rev-vdW-DF2 gives RuHOF<sub>3</sub>* + H* → RuOF<sub>3</sub>* + H<sub>2</sub>* on Ru(0001) (remark: this method missed its lab check; further bonds break past the saddle) an activation energy relative to the separately adsorbed reactants of 0.88 eV. RPBE//rev-vdW-DF2 predicts that CH<sub>2</sub>CH* + O* → C<sub>2</sub>H<sub>2</sub>* + OH* on Mo(321) has an activation energy relative to the separately adsorbed reactants of 1.20 eV.